Computed values

SiGe (F-43m) at a substitutional N doping level of 8.7×10²⁰ cm⁻³ (Si-site dopant fraction x = 3.7%) (ordered alloy, neutral dopants in a periodic supercell, undoped r2SCAN lattice parameters, without SOC) was studied in r2SCAN (remark: not checked against measurements), where its dopant scattering potential for electrons (rms matrix element times cell volume, between states 1.07 Å⁻¹ apart and 0.12 eV from the band edge) equals 26 eV Å³.
Se-doped InP (F-43m, 6.25% of P sites substituted, 1.2×10²¹ cm⁻³) (periodic doping, neutral charge state, lattice vectors held at pristine r2SCAN+rVV10 values, SOC off) was studied in LAK on r2SCAN geometries (remark: not checked against measurements), where its dopant scattering potential for electrons (rms matrix element times cell volume, between states 1.07 Å⁻¹ apart and 0.81 eV from the band edge) equals 43 eV Å³.
heavily Sn-doped 4H-SiC (P6_3mc) with 2.08% substitution on the C sublattice (1.0×10²¹ cm⁻³) (periodically repeated neutral dopants, h site coordinated by 4 Si, r2SCAN lattice constants of the pristine host, site symmetry 3m, no SOC) was studied in LAK on r2SCAN geometries (remark: not checked against measurements; another form is close in energy, and other methods may prefer it), where its dopant scattering potential for electrons (rms matrix element times cell volume, between states 1.18 Å⁻¹ apart and 0.00 eV from the band edge) equals 70 eV Å³.
heavily arsenic-doped 3C-SiC (F-43m, doping concentration 1.8×10²¹ cm⁻³, 3.7% C-site substitution) (non-SOC calculation, ordered array of neutral impurities, host at its undoped r2SCAN lattice constants) was studied in HSE06 on r2SCAN geometries (remark: not checked against measurements), where its dopant scattering potential for electrons (rms matrix element times cell volume, between states 0.96 Å⁻¹ apart and 0.89 eV from the band edge) equals 74 eV Å³.
Cl-doped SnO2 (P42/mnm, 1.04% of O sites substituted, 5.7×10²⁰ cm⁻³) (periodic impurities in the neutral charge state, lattice vectors from r2SCAN before doping, defect point group C_2v, SOC off) was studied in r2SCAN (remark: not checked against measurements; another form is close in energy, and other methods may prefer it), where its dopant scattering potential for electrons (rms matrix element times cell volume, between states 0.57 Å⁻¹ apart and 1.07 eV from the band edge) equals 59 eV Å³.
Within TASK on r2SCAN geometries, InGaZnO4 (R3m) with Ca on 25% of the Zn sites (3.1×10²¹ cm⁻³) (crystal with Ga and Zn in separate layers, periodic array of neutral dopants, at the undoped r2SCAN lattice, no spin-orbit coupling) (remark: not checked against measurements) is found to have a dopant scattering potential for electrons (rms matrix element times cell volume, between states 1.12 Å⁻¹ apart and 2.69 eV from the band edge) of 33 eV Å³.
ZnO (P63mc) with Sc on 2.78% of the Zn sites (1.2×10²¹ cm⁻³) (periodic array of neutral dopants, at the undoped r2SCAN lattice, no spin-orbit coupling) was studied in TASK on r2SCAN geometries (remark: not checked against measurements), where its dopant scattering potential for electrons (rms matrix element times cell volume, between states 0.60 Å⁻¹ apart and 1.05 eV from the band edge) equals 27 eV Å³.
Within LAK on r2SCAN geometries, Si:Sb (Fd-3m, 3.12 at.% substitutional, N_Sb = 1.5×10²¹ cm⁻³) (non-SOC calculation, ordered array of neutral impurities, host at its undoped r2SCAN lattice constants) (remark: not checked against measurements) is found to have a dopant scattering potential for electrons (rms matrix element times cell volume, between states 1.15 Å⁻¹ apart and 0.13 eV from the band edge) of 35 eV Å³.
Within r2SCAN, InAs (F-43m) at a substitutional Bi doping level of 2.8×10²⁰ cm⁻³ (As-site dopant fraction x = 1.56%) (periodic doping, neutral charge state, lattice vectors held at pristine r2SCAN+rVV10 values, SOC off) (remark: not checked against measurements) is found to have a dopant scattering potential for electrons (rms matrix element times cell volume, between states 0.45 Å⁻¹ apart and 1.25 eV from the band edge) of 50 eV Å³.
cubic SiC (3C, F-43m) doped with 7.6×10²⁰ cm⁻³ N (1.56% of the C sites) (non-SOC calculation, ordered array of neutral impurities, host at its undoped r2SCAN lattice constants) was studied in LAK on r2SCAN geometries (remark: not checked against measurements), where its dopant scattering potential for electrons (rms matrix element times cell volume, between states 1.44 Å⁻¹ apart and 0.00 eV from the band edge) equals 56 eV Å³.
Within TASK on r2SCAN geometries, SiGe (F-43m) with N on 0.926% of the Si sites (2.2×10²⁰ cm⁻³) (ordered alloy, periodic array of neutral dopants, at the undoped r2SCAN lattice, no spin-orbit coupling) (remark: not checked against measurements) is found to have a dopant scattering potential for electrons (rms matrix element times cell volume, between states 0.38 Å⁻¹ apart and 0.00 eV from the band edge) of 110 eV Å³.
Within LAK on r2SCAN geometries, InAs (F-43m) with S on 3.12% of the As sites (5.6×10²⁰ cm⁻³) (periodic array of neutral dopants, at the undoped r2SCAN+rVV10 lattice, no spin-orbit coupling) (remark: not checked against measurements) is found to have a dopant scattering potential for electrons (rms matrix element times cell volume, between states 0.90 Å⁻¹ apart and 1.27 eV from the band edge) of 110 eV Å³.
Within r2SCAN, Sn-doped Si3Ge (P-4m2, 6.25% of Ge sites substituted, 7.5×10²⁰ cm⁻³) (ordered alloy, neutral dopants in a periodic supercell, undoped r2SCAN lattice parameters, without SOC) (remark: not checked against measurements) is found to have a dopant scattering potential for electrons (rms matrix element times cell volume, between states 0.57 Å⁻¹ apart and 0.21 eV from the band edge) of 4 eV Å³.
rhombohedral InGaZnO4 (R3m) with Ta substituting for 11.1% of the In (1.4×10²¹ dopants per cm³) (host crystal with unmixed Ga and Zn layers at its undoped r2SCAN lattice constants, regularly spaced neutral dopants, without spin-orbit effects) was studied in r2SCAN (remark: not checked against measurements; its carriers are neither clearly free nor bound), where its dopant scattering potential for electrons (rms matrix element times cell volume, between states 0.73 Å⁻¹ apart and 1.51 eV from the band edge) equals 29 eV Å³.
heavily germanium-doped 3C-SiC (F-43m, doping concentration 1.8×10²¹ cm⁻³, 3.7% Si-site substitution) (non-SOC calculation, ordered array of neutral impurities, host at its undoped r2SCAN lattice constants) was studied in HSE06 on r2SCAN geometries (remark: not checked against measurements), where its dopant scattering potential for electrons (rms matrix element times cell volume, between states 0.96 Å⁻¹ apart and 0.89 eV from the band edge) equals 4 eV Å³.
Within TASK on r2SCAN geometries, Bi-doped Si3Ge (P-4m2, 0.694% of Si sites substituted, 2.5×10²⁰ cm⁻³) (ordered alloy, periodic array of neutral dopants, site beside 2 Si and 2 Ge, at the undoped r2SCAN lattice, site symmetry mm2, no spin-orbit coupling) (remark: not checked against measurements; another form is close in energy, and other methods may prefer it) is found to have a dopant scattering potential for electrons (rms matrix element times cell volume, between states 0.38 Å⁻¹ apart and 0.18 eV from the band edge) of 130 eV Å³.
P-doped SiGe (F-43m, 6.25% of Ge sites substituted, 1.5×10²¹ cm⁻³) (ordered alloy, neutral dopants in a periodic supercell, undoped r2SCAN lattice parameters, without SOC) was studied in r2SCAN (remark: not checked against measurements), where its dopant scattering potential for electrons (rms matrix element times cell volume, between states 1.13 Å⁻¹ apart and 0.07 eV from the band edge) equals 13 eV Å³.
rhombohedral InGaZnO4 (R3m) with Zr substituting for 11.1% of the In (1.4×10²¹ dopants per cm³) (host crystal with unmixed Ga and Zn layers at its undoped r2SCAN lattice constants, regularly spaced neutral dopants, without spin-orbit effects) was studied in TASK on r2SCAN geometries (remark: not checked against measurements), where its dopant scattering potential for electrons (rms matrix element times cell volume, between states 0.73 Å⁻¹ apart and 1.51 eV from the band edge) equals 41 eV Å³.
cubic SiC (3C, F-43m) doped with 7.6×10²⁰ cm⁻³ Sn (1.56% of the C sites) (non-SOC calculation, ordered array of neutral impurities, host at its undoped r2SCAN lattice constants) was studied in r2SCAN (remark: not checked against measurements), where its dopant scattering potential for electrons (rms matrix element times cell volume, between states 1.44 Å⁻¹ apart and 0.00 eV from the band edge) equals 95 eV Å³.
Within r2SCAN, Ge-doped InAs (F-43m, 6.25% of In sites substituted, 1.1×10²¹ cm⁻³) (periodic doping, neutral charge state, lattice vectors held at pristine r2SCAN+rVV10 values, SOC off) (remark: not checked against measurements; the doped cell's gap is inverted) is found to have a dopant scattering potential for electrons (rms matrix element times cell volume, between states 1.03 Å⁻¹ apart and 1.19 eV from the band edge) of 120 eV Å³.
Within r2SCAN, C-doped Si3Ge (P-4m2, 6.25% of Ge sites substituted, 7.5×10²⁰ cm⁻³) (ordered alloy, neutral dopants in a periodic supercell, undoped r2SCAN lattice parameters, without SOC) (remark: not checked against measurements) is found to have a dopant scattering potential for electrons (rms matrix element times cell volume, between states 0.57 Å⁻¹ apart and 0.21 eV from the band edge) of 12 eV Å³.
Within r2SCAN, 3C-SiC (F-43m) with Bi on 3.12% of the C sites (1.5×10²¹ cm⁻³) (periodic array of neutral dopants, at the undoped r2SCAN lattice, no spin-orbit coupling) (remark: not checked against measurements) is found to have a dopant scattering potential for electrons (rms matrix element times cell volume, between states 1.44 Å⁻¹ apart and 0.00 eV from the band edge) of 170 eV Å³.
Within LAK on r2SCAN geometries, β-Ga2O3 (C2/m) with Hf on 4.17% of the Ga sites (1.6×10²¹ cm⁻³) (periodic array of neutral dopants, site beside 6 O, at the undoped r2SCAN lattice, site symmetry m, no spin-orbit coupling) (remark: not checked against measurements) is found to have a dopant scattering potential for electrons (rms matrix element times cell volume, between states 0.67 Å⁻¹ apart and 1.21 eV from the band edge) of 5 eV Å³.
Within LAK on r2SCAN geometries, Ge-site P-doped Si3Ge (P-4m2, P/(P+Ge) = 1.56%, N_P = 1.9×10²⁰ cm⁻³) (ordered alloy, neutral dopants in a periodic supercell, undoped r2SCAN lattice parameters, without SOC) (remark: not checked against measurements) is found to have a dopant scattering potential for electrons (rms matrix element times cell volume, between states 0.40 Å⁻¹ apart and 0.20 eV from the band edge) of 41 eV Å³.